First-principles data

2H-aluminum nitride, substitutional Hf on the Al site paired with substitutional Ti on the Al site, charge 0, spin 1, about C1 symmetry, nucleus: Ti with 4 N at 1.99 to 2.11 Å, part of the defect and with the most spin by PBEsol on HSE06 geometries (remark: not checked against measurements) → quadrupole coupling eQVzz/h of ⁴⁷Ti -28.7 MHz
anatase titanium dioxide, substitutional Mn on the Ti site, charge -1, spin 2, about D2d symmetry, nucleus: Ti with 6 O at 1.92 to 2.02 Å, 3.02 Å from the atom with the most spin, mean of 4 alike by PBEsol on HSE06 geometries (remark: not checked against measurements) → quadrupole coupling eQVzz/h of ⁴⁷Ti -2.95 MHz